DFT results

Ga<sub>2</sub>AlNP<sub>2</sub> (#44) | PET-OMat-S (machine-learned potential) | lowest optical phonon frequency at Γ (imaginary shown as negative) 94.23 cm⁻¹ | average κ<sub>L</sub> at 300 K 26.45 W m⁻¹ K⁻¹ | average κ<sub>L</sub> at 300 K (isotopically pure) 27.07 W m⁻¹ K⁻¹